Hf2ZrTi3H6 [Pm], +2.4% uniaxial strain along [001] | SevenNet-0 (machine-learned potential) | strain-induced change in total energy: 2.355 meV per atom | σ (uniaxial, tension positive): 2.730 GPa
ZnTe [F-43m], -0.8% uniaxial strain along [001] | bond-order (force field) | strain-induced change in total energy: 0.226 meV per atom | σ (uniaxial, tension positive): -0.327 GPa
Pb2TiSnO6 [I4mm], -1.5% biaxial strain in the (001) plane, other dimensions held | MACE-MPA-0 (machine-learned potential) | strain-induced change in total energy: 6.386 meV per atom | ⟨σ_∥⟩ (tension positive): -5.282 GPa
Sb2Se2Te, sheet, -1.5% biaxial strain in its plane | LAK | strain-induced change in total energy: 3.938 meV per atom | average in-plane stress (tensile positive): -1.381 N/m
Li4PCl [R-3m], +2% biaxial strain in the (0001) plane | PBEsol | strain-induced change in total energy: 3.020 meV per atom | ⟨σ_∥⟩ (tension positive): 1.429 GPa
galena (PbS) [Fm-3m], +2.4% uniaxial strain along [001], other dimensions held | r²SCAN | strain-induced change in total energy: 6.110 meV per atom | σ (uniaxial, tension positive): 2.979 GPa
Fe2Co3Ni3 [Fmmm], -4.5% uniaxial strain along [010], other dimensions held | EAM (force field) | strain-induced change in total energy: 14.01 meV per atom | σ (uniaxial, tension positive): -9.124 GPa
HgAs2O6 [P-31m], +2.25% biaxial strain in the (0001) plane | r2SCAN+rVV10 | strain-induced change in total energy: 13.56 meV per atom | ⟨σ_∥⟩ (tension positive): 8.546 GPa
IrSn4 [Ccce], +1.5% biaxial strain in the (001) plane | r²SCAN (remark: doubtful) | strain-induced change in total energy: 5.065 meV per atom
ThGeO4 [I4_1/amd], -1% uniaxial strain along [100] | r2SCAN+rVV10 | strain-induced change in total energy: 1.189 meV per atom | σ (uniaxial, tension positive): -2.694 GPa
HfO2 [Pca21], -2% uniaxial strain along [100] | PET-MAD-S 1.6 (machine-learned potential) | strain-induced change in total energy: 4.714 meV per atom | σ (uniaxial, tension positive): -6.831 GPa
La3ReO8 [Cmcm], +1.12% shear strain between [010] and [100] | PBEsol | strain-induced change in total energy: 0.381 meV per atom | tangential stress: 0.834 GPa
δ2-MoN, +1.6% biaxial strain in the (11-20) plane | SevenNet-l3i5 (machine-learned potential) | strain-induced change in total energy: 9.599 meV per atom | ⟨σ_∥⟩ (tension positive): 9.433 GPa
Ta3TiC4 [Pmmm], -1.5% uniaxial strain along [010] | PBE | strain-induced change in total energy: 5.472 meV per atom | σ (uniaxial, tension positive): -10.75 GPa
CsTlPb2F6 [R3], -1% biaxial strain in the (0001) plane | PBE | strain-induced change in total energy: 0.758 meV per atom | ⟨σ_∥⟩ (tension positive): -0.443 GPa
Ti4CN3 [R-3m], -0.75% biaxial strain in the (0001) plane | PET-OMAD-S (machine-learned potential) | strain-induced change in total energy: 1.710 meV per atom | ⟨σ_∥⟩ (tension positive): -3.902 GPa